formula, space group, system, expt., theory, remark, result
Zn2GeSiN4, P21, "N vacancy, site 2a at 0.44 0.87 0.39", -, DD-RSH-CAM, -, (3+/+) thermodynamic transition level above the valence band edge 0.76 eV; (3+/+) thermodynamic transition level below the conduction band edge 4.04 eV; (+/0) thermodynamic transition level above the valence band edge 3.39 eV; (+/0) thermodynamic transition level below the conduction band edge 1.41 eV; (0/-) thermodynamic transition level above the valence band edge 3.89 eV; (0/-) thermodynamic transition level below the conduction band edge 0.91 eV
TaBiO₄, Pnna, missing Bi atom, -, DFT-HSE06, -, (3+/2+) thermodynamic transition level above the valence band edge 0.48 eV; (3+/2+) thermodynamic transition level below the conduction band edge 3.97 eV; (2+/+) thermodynamic transition level above the valence band edge 0.94 eV; (2+/+) thermodynamic transition level below the conduction band edge 3.51 eV; (+/3-) thermodynamic transition level above the valence band edge 1.21 eV; (+/3-) thermodynamic transition level below the conduction band edge 3.24 eV
monoclinic HfO₂, P2₁/c, Ba substituting for Hf next to the H interstitial, -, DFT-HSE06, the host may rearrange around Ba_Hf–H_i(+1), (+/-) thermodynamic transition level above the valence band edge 1.39 eV; (+/-) thermodynamic transition level below the conduction band edge 4.30 eV
MoLa₆O₁₂, R3̄, antisite La on the Mo sublattice, -, DFT-HSE06, further charges may be stable, (-/3-) thermodynamic transition level above the valence band edge 0.84 eV; (-/3-) thermodynamic transition level below the conduction band edge 2.88 eV
NbLaO₄, I4₁/a, Zr substituting for La, -, r²SCAN with HSE06 band edges, further charges may be stable, (+/0) thermodynamic transition level above the valence band edge 4.63 eV; (+/0) thermodynamic transition level below the conduction band edge 1.14 eV
BiY₃O₇, P1̄, "missing Bi atom, 1b site (0, 0, 0.5)", -, r²SCAN with HSE06 band edges, -, (3+/2+) thermodynamic transition level above the valence band edge 0.77 eV; (3+/2+) thermodynamic transition level below the conduction band edge 2.28 eV; (-/2-) thermodynamic transition level above the valence band edge 1.67 eV; (-/2-) thermodynamic transition level below the conduction band edge 1.38 eV; (2-/5-) thermodynamic transition level above the valence band edge 2.17 eV; (2-/5-) thermodynamic transition level below the conduction band edge 0.88 eV
zinc-blende InP, F4̄3m, Zn substituting for In, "InP (F-43m): defect level above the valence band = 0.0464 eV (for Zn, acceptor, In site)", r²SCAN+rVV10 with HSE06 band edges, -, (0/-) thermodynamic transition level above the valence band edge 0.04 eV; (0/-) thermodynamic transition level below the conduction band edge 1.37 eV
Sn₂PtRuTa₂, I4̄2d, missing Ta atom, -, r²SCAN with HSE06 band edges, -, (2-/3-) thermodynamic transition level above the valence band edge 0.85 eV; (2-/3-) thermodynamic transition level below the conduction band edge 0.59 eV